Computed values

Formula & Symmetry & Case & Theory & Remark & Axial ⁶¹Ni hyperfine coupling b (A∥ = a + 2b) [MHz] \\
\hline
cubic MgO & Fm-3m & Ni incorporated on the Mg sublattice, charge 0, spin 1, about Oh symmetry, nucleus: Ni with 6 O at 2.11 Å, part of the defect and with the most spin & PBEsol on HSE06 geometries & transition-metal guests' couplings missed their lab check; the orbital term is left out, and may be large & 0.00 \\